According to r²SCAN+rVV10, the reaction Cl* + H* → HCl(g) (recombinative desorption) at neighbouring atoms of two dimers in one row (Si-Cl and Si-H) on C-substituted, otherwise H-terminated Si(001)-2×1 (a single C, paired with the first atom in its dimer) (2.36 nm² simulation cell) (remark: a state with two lone dangling bonds may have a lower, spin-polarized form) has a zero-point energy correction to the reaction energy to the separated products of -0.08 eV.

At the r²SCAN+rVV10 level, the etch step O3(g) → 3 O (each on 3 W) (O3 breaking its O-O bond) on W (110) surface, no adsorbates (in-plane supercell area: 1.13 nm2) shows a change in zero-point energy from the separated reactants to the product of 0.06 eV.

At the r²SCAN+rVV10 level, the reaction SnCl2(g) → SnCl2* (addition to dangling bonds; the Sn atom bridges the two sites) at the two atoms of one dimer (bare Si and bare Si) on otherwise H-covered Si(001)-2×1 (2.36 nm² cell) shows a zero-point correction to the reaction energy (from the separated reactants to the product) of 0.03 eV.

At the r²SCAN+rVV10 level, the reaction O-SiH(NMe2)2* + H2O → O-SiH(NMe2)(OH)* + HNMe2 (co-reactant's ligand exchange; following O-H* + SiH(NMe2)3 → O-SiH(NMe2)2* + HNMe2; the grafted Si is bonded to one O of the surface) on α-cristobalite SiO2(101) with 4.9 single silanols per nm² (1.63 nm² cell) (remark: other bonds change too) shows a ZPE contribution to the overall reaction energy, with reactants and products both at infinite separation of 0.06 eV.

According to r²SCAN+rVV10, the reaction GaMe3 → GaMe2* + Me* (dissociative adsorption) on uncovered Ru(0001) surface (1.01 nm² simulation cell) (remark: other bonds change too) has a zero-point correction to ΔE_rxn, from the separated reactants to the product of -0.02 eV.

At the r²SCAN+rVV10 level, the reaction Br* + H* → HBr(g) (recombinative desorption) at two neighbouring rebonded atoms at a step's foot (Ge-Br and Ge-H) on otherwise clean Si(001)-2×1 with rebonded SB steps (4.73 nm² cell) (remark: a structure isn't fully relaxed; the steps were kept buckled, though a level form with spins is lower in some methods) shows a zero-point energy correction to the reaction energy to the separated products of -0.08 eV.

At the r²SCAN+rVV10 level, the etch step (*Ge)GeH3 + H(g) → *Ge• + GeH4(g) (H• breaking the last Ge-Ge back bond; once the site has reacted with 2 H2) on H/Ge(100)-(2×1) with H-Ge-Ge-H dimers (lateral cell size: 1.28 nm²) (remark: may include the relief of strain in an etched pit) shows a zero-point vibrational energy (ZPVE) correction to the reaction energy, with reactants and products at infinite separation of 0.16 eV.

At the r²SCAN+rVV10 level, the etch step HCl(g) → Cl (on 1 Ir) + H (on 1 O) (HCl splitting its H-Cl bond, starting over Ir and O) on bare IrO2(110) (1.20 nm² cell) shows a change in zero-point energy from the separated reactants to the product of 0.19 eV.

According to r²SCAN+rVV10, the etch step (*N)2(*NH)SiF + PF5(g) → (*N)2SiF2···*NH(PF4) (PF5 adding across the Si-N back bond (to *NH)) on β-Si3N4(0001) with NH2 and NH coverages of 6.0 and 6.0 nm⁻² (lateral cell size: 1.50 nm²) (remark: other bonds change too) has a zero-point vibrational energy (ZPVE) contribution to the reaction energy from isolated reactants to product of 0.00 eV.

At the r²SCAN+rVV10 level, the etch step *Hf + *OH + HI(g) → *Hf-I + H2O(g) (HI turning OH into H2O) on aminated m-HfO2(001) (3.8 bridging NH2/nm², 3.8 bridging OH/nm²) (in-plane supercell area: 1.06 nm2) (remark: other bonds change too; the surface is metastable, as it has a lower form) shows a ZPE(separated products) − ZPE(separated reactants) of 0.05 eV.

At the r²SCAN+rVV10 level, the reaction MoO2Cl2 → MoO2Cl* + Cl* (dissociative adsorption) on bare GaN(10-10) surface (0.99 nm² simulation cell) shows a zero-point correction to ΔE_rxn, from the separated reactants to the product of 0.02 eV.

According to r²SCAN+rVV10, the etch step (*NH)2(*O)Si(OH) + HF(g) → (*NH)2SiF(OH) + *OH (HF breaking the Si-O back bond, with a neighbouring group of the surface as the proton's relay) on amorphous Si2N2O surface with 1.7 NH2/nm², 3.4 OH/nm² and 3.4 NH/nm² (at the silicon atom that originally has 1.62 and 1.66 Å Si-O bonds and 1.70 and 1.73 Å Si-N bonds, losing the 1.66 Å bond, 1.18 nm² per cell) (remark: its edge-sharing tetrahedra may be unusually reactive; one patch of a glass that a learned potential made; one site of one small amorphous model; the surface is metastable, as it has a lower form) has a zero-point vibrational energy (ZPVE) contribution to the reaction energy from isolated reactants to product of 0.07 eV.

At the r²SCAN+rVV10 level, the reaction Hf-N + HF → Hf-F + H-N of one molecule with one Hf-N bond in amorphous Hf2Si2O5N2 (at one 2.12 Å bond picked for a low product, with the attacked Hf bonded to 3 N and 3 O, and the leaving N to 2 Si and 1 Hf at angles of 121° and 123° to the bond) (remark: a learned potential made the glass; other bonds change too; the molecule splits at another bond first; the attacked bond doesn't fully break) shows a change in zero-point energy on reaction (from the free molecule and the empty glass) of 0.11 eV.